DFT results

hybrid DFT (HSE06) gives the (0 1 0) surface plane of Cd3S2Se (space group Cc) (3.6 Å thin film) a valence band maximum below the vacuum level of 6.3 eV.

DFT-PBEsol gives the (0 1 0) surface plane of ordered In0.8Al0.2N (space group Cm) (6.9 Å thin film) a valence band maximum below the vacuum level of 5.3 eV.